compound, symmetry, method, one-dimensional rms displacement of Mg atoms at 298 K [Å], one-dimensional rms displacement of Al atoms at 298 K [Å], one-dimensional rms displacement of H atoms at 298 K [Å], one-dimensional rms displacement of P atoms at 298 K [Å], one-dimensional rms displacement of O atoms at 298 K [Å]
MgAl(HPO4)(PO4)·2H2O, P21, DFT (r2SCAN), 0.089, 0.082, 0.182, 0.079, 0.111